When Pd at the Si position (PdSi) in orthorhombic TiSi<sub>2</sub> (Cmcm, #63) (lowest-energy inequivalent site, rich limits bounded by the elemental phases or spontaneous vacancy formation, competing compounds not considered) is calculated with optB86b-vdW on r2SCAN geometries (remark: not checked against measurements), the defect formation energy of dissolved Pd, Ti-rich chemical potentials, bulk Pd reference is -1.47 eV and the defect formation energy of dissolved Pd, Si-rich chemical potentials, bulk Pd reference is -0.62 eV.
We ran optB86b-vdW on r2SCAN geometries on Bi on Nb's site in Nb2N (P-31m) (remark: not checked against measurements) and found that its solution energy of Bi relative to bulk Bi and bulk Nb is 4.69 eV.
We ran r2SCAN meta-GGA on amorphous Si<sub>3</sub>N<sub>4</sub> with one added Mn atom (q = +2, midgap Fermi level, mean over the most stable site in each supercell) (remark: not checked against measurements; a learned potential made the glass; the guest binds to a flaw of the glass in some cells; the glass settled further in some cells) and found that its incorporation energy with respect to bulk Mn is 0.73 eV and its solution energy relative to an isolated Mn atom is -2.50 eV.
We ran optB86b-vdW on r2SCAN geometries on Nb at the Au position (NbAu) in cubic Al<sub>2</sub>Au (Fm-3m, #225) (Δμ<sub>i</sub> ≤ 0 and vacancy E<sub>f</sub> ≥ 0 as the only bounds on the rich limits, no limits from other compounds) (remark: not checked against measurements) and found that its defect formation energy of dissolved Nb, Au-rich chemical potentials, bulk Nb reference is 3.74 eV and its defect formation energy of dissolved Nb, Al-rich chemical potentials, bulk Nb reference is 2.41 eV.
When amorphous NbN with one added Sb atom (atom relaxed after insertion at the largest voids, unweighted mean over sites) is calculated with PBEsol on r2SCAN geometries (remark: not checked against measurements; a learned potential made the glass; an estimate, as the glass settled further at some sites; the glass settled further at some sites), the incorporation energy with respect to bulk Sb is 1.27 eV.
We ran PBEsol on r2SCAN geometries on amorphous Ta<sub>2</sub>N with one added Cu atom (atom relaxed after insertion at the largest voids, unweighted mean over sites) (remark: not checked against measurements; a learned potential made the glass; an estimate, as the glass settled further at some sites) and found that its incorporation energy with respect to bulk Cu is 0.11 eV.
We ran rev-vdW-DF2 on r2SCAN+rVV10 geometries on one N2 molecule in amorphous Nb2O5 (at one cell's lowest site, centred 2.77 Å from the nearest atom of the undisturbed glass, closest contact N to Nb 2.60 Å) (remark: not checked against measurements; a learned potential made the glass) and found that its incorporation energy relative to the isolated gas species (negative if bound) is -0.33 eV.
When an extra Co atom in amorphous Ta2O5 (charge +1, Fermi level at mid-gap, mean over cells' lowest sites) is calculated with HSE06 on r2SCAN geometries (remark: not checked against measurements; a learned potential made the glass), the solution energy relative to an isolated Co atom is -3.77 eV.